Simulation summary

| Crystal | Symmetry | Functional | CBM effective mass [m0] |
|---|---|---|---|
| Al1 Ca1 S4 Tl1 | Cmcm | r²SCAN | 0.28 |
| Br1 Ca1 N1 Sr1 | P-3m1 | LDA | 0.69 |
| Ba2TeI2 | R-3m | rVV10 | 0.63 |
| Hg2 Pb1 Te4 Zn1 | Pmm2 | r²SCAN | 0.17 |